First-principles data

Formula & System & Method & Remark & Infrared intensity (per cell, field normal to the surface) [km/mol] \\
\hline
clean (2 × 1) Si(001) surface & band of the symmetric Si-H stretch of SiH3 bonded to Sn (one mode per cell) at the reacting site after the step SiH4(g) → SiH3* + H* (at the two atoms of one dimer (bare Si and bare Sn)), 2.4 nm² supercell & PBEsol & not checked against measurements; the product may have lower forms & 13 \\
a-SiO$_2$ with 4.1 surface OH sites per nm² & band of the O-H stretch of weakly hydrogen-bonded OH bonded to Si (one mode per cell) at the reacting site after the step O-H* + Si2Cl6 → O-Si(SiCl3)Cl2* + HCl (SiCl3 = trichlorosilyl), 1.5 nm² supercell & PBEsol & not checked against measurements; one small patch, and a learned potential made the glass; the product may have lower forms & 79 \\